Calculated properties

We ran RPBE + defect scattering theory on off-center Cl on Al's site in Al4Ca (I4/mmm) (the 4d Al site) (remark: not checked against measurements) and found that its orientationally averaged specific residual resistivity (dilute limit) is 39.9 μΩ cm per at.%.
We ran r2SCAN with HSE06 band edges on Cd on Zn's site in wurtzite ZnO (P63mc) (with the pure elements as reservoirs) (remark: not checked against measurements) and found that its midgap formation energy is 1.11 eV and its q minimizing the formation energy E_f(q) at E_F = E_g/2 above the VBM is 0.00 e.
We ran harmonic transition-state theory on rev-vdW-DF2 on the surface reaction MoO(NH)(OH)Cl(ads) → MoO(NH)Cl(ads) + OH(ads) on Mo/N-terminated β-Mo₂N(001) (remark: this method missed its lab check on barriers) and found that its log10(k_f/s⁻¹) at 200 °C is 3.0, its log10(k_f/s⁻¹) at 300 °C is 4.8, its log10(k_f/s⁻¹) at 400 °C is 6.1 and its log10 of the reverse reaction rate per site in s⁻¹ at unit coverages and 300 °C is 11.9.
We ran PBEsol on Sigma-5 (210)[001] symmetric tilt grain boundary in face-centred cubic Rh (remark: not checked against measurements) and found that its work of separation is 4.48 J/m².